DFT results

Formula & Symmetry & Case & Method & Remark & Result & experiment \\
\hline
RbBrF₂ & R-3m & -2.25% biaxial strain in the (0001) plane, other dimensions held & GGA-PBEsol & - & static ε_r 5.1 & - \\
Co3Si & Pm-3m & +0.75% biaxial strain in the (111) plane & HISS & - & lowest Γ-point phonon frequency excluding acoustic modes (imaginary reported as negative) 183.3 cm-1 & - \\
LaGaOSe₂ & Pbcm & - & GGA-PBEsol & - & mean high-frequency relative permittivity 8.591; n_∞ (orientational average) 2.931 & - \\
Cu2ZnSnSe3Te & Cm & +2.4% biaxial strain in the (001) plane & GGA-PBEsol & - & mean density of states in a window of roughly ±0.2 eV centred on E_F 0.089 states/eV per atom; energy difference ΔE with respect to the unstrained lattice 5.441 meV per atom; direction-averaged in-plane stress σ_ip (positive for tension) 1.483 GPa & - \\
sphalerite-type CdTe & - & -0.5% uniaxial strain along [111] & rMS-RPBEl & - & calculated energy band gap 0.84 eV & unstrained CdTe (zincblende, F-43m): band gap 1.56 eV (300 K) \\
ordered In₀.₂₅Al₀.₇₅N & P3m1 & +3% uniaxial strain along [0001] & r²SCAN & - & lattice parameter a 3.184 Å; cell parameter along the c axis 10.78 Å; crystallographic density D_x 4.419 g/cm³; mean distance to the closest neighbouring atom 1.933 Å; d_min(N–first shell) 1.891 Å; distance from nitrogen to the furthest atom in its first coordination sphere 2.083 Å & - \\
YInSe₂S & Cc & - & GGA-PBEsol & - & mean atomic volume 25.8 Å^3/atom & - \\
GaAl₃N₃P & Cm & -1.5% biaxial strain in the (010) plane & r²SCAN & - & lattice parameter a 11.99 Å; b-axis lattice constant 3.343 Å; cell parameter along the c axis 5.652 Å; crystallographic density D_x 3.685 g/cm³; mean distance to the closest neighbouring atom 1.950 Å; d_min(P–first shell) 2.186 Å & - \\
ordered PbGe₀.₂₅Sn₀.₇₅ & Cmm2 & +1.2% uniaxial strain along [001] & r²SCAN & - & distance from lead to the furthest atom in its first coordination sphere 2.980 Å; average lateral strain -0.418 % & - \\
LaPtSiN & P4/nmm & - & r2SCAN+SOC & - & mean atomic volume 16.7 Å^3/atom & - \\
Mg3N2 & P63/mmc & +2% biaxial strain in the (0001) plane & r²SCAN & - & lowest Γ-point phonon frequency excluding acoustic modes (imaginary reported as negative) 145.8 cm-1; κ_l,avg (300 K) 8.921 W/m·K; 300 K lattice thermal conductivity (LTC) transverse to the c axis 7.181 W/m·K; orientation-averaged phonon thermal conductivity at 300 K for isotopically pure material 9.055 W/m·K & - \\
Ti₂PtSi₂ & P4/mbm & - & GGA-PBEsol & - & lowest Γ-point phonon frequency excluding acoustic modes (imaginary reported as negative) 83.45 cm-1 & - \\
BaYNi₂Si₂ & P4mm & - & HSE & doubtful: it relaxed to a cell whose proportions differ from the given one's by over 8% & enthalpy of formation -0.57 eV/atom & - \\
orthorhombic InS & - & - & PET-OMAD-S (machine-learned potential) & - & enthalpy of formation -0.54 eV/atom & formation enthalpy -138.1 kJ/mol (298.15 K) \\
Pt₂PdAu₃ & P-3m1 & - & HSE12 & - & mean density of states in a window of roughly ±0.4 eV centred on E_F 0.367 states/eV per atom & - \\
Co₇Al & Fm-3m & - & rMS-RPBEl & - & mean atomic volume 11.2 Å^3/atom & - \\
MoAu₂Cu & P4mm & - & LDA & - & enthalpy of formation 0.11 eV/atom & - \\
LiZnSbO₄ & I-4 & - & PBEsol+U & without LO-TO splitting & maximum zone-center phonon frequency (no LO-TO splitting) 723 cm-1 & - \\
Ta2Ti3CN4 & P3m1 & - & r²SCAN & - & mean density of states in a window of roughly ±0.2 eV centred on E_F 0.357 states/eV per atom; DOS spin polarization near E_F 18.72 %; highest spin magnetic moment among all atomic sites 0.501 Bohr magnetons & - \\
LuAsO4 & I41/a & on the lattice of LuVO4 & HSE & - & calculated energy band gap 5.79 eV & - \\
Y₂Mn₄SnSi₃ & Amm2 & - & HSE & - & total magnetic moment per atom 1.58 μ_B/atom & - \\
VCrC & P3m1 & - & rMS-RPBEl & - & enthalpy of formation -0.23 eV/atom & - \\
In3BP4 & R3m & on the lattice of Ga3BP4 & HISS & doubtful & calculated energy band gap 0.79 eV & - \\
VTiGe & P-62m & - & HISS & - & calculated energy band gap 0.00 eV & - \\